Calculated properties

[PET-OMAD-S (machine-learned potential)] VWTaC3 in P3m1, (11-20) surface, 6.1 Å film: E_surf = 2.94 J/m^2
[HSE06] Hf5N6Y in #12, (010) surface, 4.8 Å thick: electronic density of states near the Fermi level (within about 0.2 eV) = 0.502 states/eV per atom
[PBEsol] MoTa2 in #129, Mn incorporated on the Mo sublattice, site fraction 1/8: substitutional energy = 0.43 eV
[sX-LDA] AuI in C2/m, sheet, 2 layers: calculated direct gap Eg,dir = 2.544 eV